a polar o-phase (Pca21) Hf0.5Zr0.5O2 (100) film with 6 layers of metal ions and vacuum on both sides (c is the polar axis, cation planes alternate between Hf and Zr, in-plane strain +3% (biaxial), nothing adsorbed) was studied in r²SCAN+rVV10 (remark: not checked against measurements), where its normal stress along the film's 5.19 Å in-plane cell edge for bulk material under identical strain (compression negative) equals 13.10 GPa, its σyy of the identically strained bulk (in-plane y ⊥ 5.19 Å lattice vector, tensile > 0) equals 13.47 GPa and its magnitude of the in-plane shear stress along the 5.19 Å cell edge in the bulk crystal at the same strain equals 0.01 GPa.